Calculated properties

We ran DFT-LDA on InGaS3 in R32 and found that its bulk modulus B is 92 GPa.
We ran r²SCAN on cubic Mo in Im-3m and found that its bulk modulus B is 273 GPa. Experiment gives Mo (Im-3m) a bulk modulus of 262 GPa (bcc, 298 K, from elastic constants).
When NbW4Ge3Si7 in Cm is calculated with PET-OMat-S (machine-learned potential), the bulk modulus B is 192 GPa.
We ran PET-MAD-S 1.6 (machine-learned potential) on orthorhombic As1 Ca2 Li2 Sb1 in Pmm2 and found that its bulk modulus B is 40 GPa.